Computed values

Formula & Space group & System & Theory & Remark & Result \\
\hline
MgAl$_{2}$S$_{4}$ & Fd$\bar{3}$m & neutral vacant Mg site, 28-atom cell & PBEsol & doubtful: the moment doesn't fit the electron count, so bands are partly filled on this k-mesh & net spin magnetic moment per cell 1.165 μB; maximum local spin moment 0.128 μB \\
VGe$_{2}$Sb(11$\bar{2}$0) slab & R3m & 3.6 Å film & LDA+SOC & - & calculated lowest direct band-gap energy E$_{dir}$ 0.360 eV \\